Calculated properties

When cubic NbSrS3 (space group Pm-3m, cubic) is calculated with TM, the density of states N(E) averaged over approximately E_F ± 0.2 eV is 0.285 states/eV per atom.
We ran HSE06 on cubic trititanium aluminide (Ti3Al) (space group Pm-3n, cubic) (remark: doubtful) and found that its density of states N(E) averaged over approximately E_F ± 0.2 eV is 1.086 states/eV per atom.
When cubic Ti7Ag (space group Fm-3m, cubic) is calculated with r²SCAN (remark: doubtful: the average over energy may be far from the value at the Fermi level itself, and can even change the other way), the density of states N(E) averaged over approximately E_F ± 0.2 eV is 1.788 states/eV per atom.
We ran LDA on orthorhombic AlCuPt (space group Imma, orthorhombic) and found that its density of states N(E) averaged over approximately E_F ± 0.2 eV is 0.375 states/eV per atom.
When monoclinic Ni2FeTe4 (space group C2/m, monoclinic) is calculated with PBEsol, the density of states N(E) averaged over approximately E_F ± 0.2 eV is 0.806 states/eV per atom, the spin polarisation in the vicinity of the Fermi level is -9.07 % and the highest spin moment of any atom is 0.346 μ_B.
When Ag (space group Im-3m) (at 5 GPa) is calculated with HSE06, the density of states N(E) averaged over approximately E_F ± 0.2 eV is 0.242 states/eV per atom and the avg. Fermi velocity v_F is 16.06 10⁵ m/s.
When cubic Ti7Pt (space group Fm-3m, cubic) is calculated with PBEsol (remark: doubtful: the average over energy may be far from the value at the Fermi level itself, and can even change the other way), the density of states N(E) averaged over approximately E_F ± 0.2 eV is 1.682 states/eV per atom.
When tetragonal cobalt distannide (CoSn2) (space group I4/mcm, tetragonal) is calculated with rSCAN, the density of states N(E) averaged over approximately E_F ± 0.2 eV is 0.456 states/eV per atom.